First-principles data

uranium nitride bromide (P4/nmm)
functional: r²SCAN+D3(BJ)
remark: doubtful
computed energy gap: 0.00 eV